Calculated properties

When a neutral native arsenic interstitial (As(i)) in zinc blende InAs (32-atom cell, As-rich growth conditions) is calculated with PBEsol, the formation energy E_f is 2.55 eV. When AlGa4PAs4 (Cm, No. 8) is calculated with PBEsol, the calculated lowest direct bandgap is 0.943 eV. We ran PBEsol on the (11-20) surface of CoAuTl2Al2 (R-3m) (4.2 Å film) (remark: doubtful: it includes the strain energy of another functional's geometry) and found that its surface energy per unit area is 1.08 J/m². When a neutral vacant magnesium site (Va(Mg)) in MgSb2O6 (P4_2/mnm, No. 136) (36-atom cell, μi = μi(pure element)) is calculated with LAK (remark: doubtful: it includes the strain energy of another functional's geometry), the formation energy E_f is 10.77 eV.